DFT results

TaC (P-62m) by PET-OMat-S (machine-learned potential) → heat of formation -0.20 eV/atom; vs experimental value: TaC (Fm-3m): formation enthalpy = -143.6 kJ/mol, or -0.7442 eV/atom (298 K)
NaBiTi2O6 (Fm-3m, No. 225) by r²SCAN → heat of formation -2.60 eV/atom
H2Sb2ZrO6 (P-3m1, No. 164) by GGA-PBE (remark: doubtful: it includes the strain energy of another functional's geometry) → heat of formation -1.18 eV/atom
Ba2TiSnO6 (Fm-3m, No. 225) by DFT-LDA → heat of formation -3.07 eV/atom